DFT results

La4O4Se3 in Amm2, no. 38 by r2SCAN => heat capacity per unit mass at constant volume and 298 K 0.287 J/(g K)
SrSi7P10 in P1, no. 1 by r2SCAN => heat capacity per unit mass at constant volume and 298 K 0.618 J/(g K)
Pb(OH)Br (lead hydroxybromide) in Pnma, no. 62 by r2SCAN => heat capacity per unit mass at constant volume and 298 K 0.259 J/(g K)
Pr3Si2S8I in C2/c by r2SCAN => heat capacity per unit mass at constant volume and 298 K 0.357 J/(g K)
Zn2SiO4-III in Pnma by r2SCAN => heat capacity per unit mass at constant volume and 298 K 0.549 J/(g K)
CaB12H12 (calcium dodecahydro-closo-dodecaborate) in C2/c, no. 15 by r2SCAN => heat capacity per unit mass at constant volume and 298 K 1.21 J/(g K)
silver bismuth fluoride (AgBi2F12) in P-1, no. 2 by r2SCAN+rVV10 => heat capacity per unit mass at constant volume and 298 K 0.422 J/(g K)
AuSe2O5 in C2/c, no. 15 by r2SCAN+rVV10 => heat capacity per unit mass at constant volume and 298 K 0.357 J/(g K)